Computed values

## PdIn2 (Fm-3m)
DFT-PBEsol results
volume: 21.4 Å³/atom

## CuGaSn (#129)
DFT-PBEsol results
volume: 18.8 Å³/atom